DFT results

DFT-r2SCAN predicts that Au3Zn in Cmmm has an electronic density of states near the Fermi level (within about 0.2 eV) of 0.286 states/eV per atom, a Fermi velocity averaged over the Fermi surface of 9.790 10⁵ m/s, a ħω_p (directional average) of 7.749 eV and a directionally averaged resistivity–mean free path product of 9.888 10⁻¹⁶ Ω m².

rSCAN gives Ir₂ZnGa in Fm-3m, #225 an electronic density of states near the Fermi level (within about 0.2 eV) of 0.224 states/eV per atom and a Fermi velocity averaged over the Fermi surface of 10.46 10⁵ m/s.

DFT (LDA) predicts that Ag₂ScSn in P4/mmm, #123 has an electronic density of states near the Fermi level (within about 0.2 eV) of 0.590 states/eV per atom and a Fermi velocity averaged over the Fermi surface of 5.075 10⁵ m/s.

DFT-r2SCAN predicts that Eu₂Rh₄AsP₃ in Amm2, #38 (remark: doubtful) has an electronic density of states near the Fermi level (within about 0.2 eV) of 0.828 states/eV per atom.

DFT-PBEsol predicts that V₂WTa₂ in R-3m, #166 has an electronic density of states near the Fermi level (within about 0.2 eV) of 1.272 states/eV per atom, an isotropic shear modulus μ (Hill approximation) of 57.72 GPa, a VRH Young's modulus of 159.3 GPa, a stiffness matrix element C11 of 291.1 GPa, a stiffness matrix element C12 of 180.4 GPa and a stiffness matrix element C13 of 187.0 GPa.

DFT (LDA) gives LaScNi₂Al₄ in Amm2, #38 an electronic density of states near the Fermi level (within about 0.2 eV) of 0.638 states/eV per atom.

DFT-HSE06 predicts that ZrNbV₄ in F-43m, #216 has an electronic density of states near the Fermi level (within about 0.2 eV) of 1.449 states/eV per atom.

r2SCAN+SOC predicts that Sr2PtPd3 in R-3m has an electronic density of states near the Fermi level (within about 0.2 eV) of 0.466 states/eV per atom.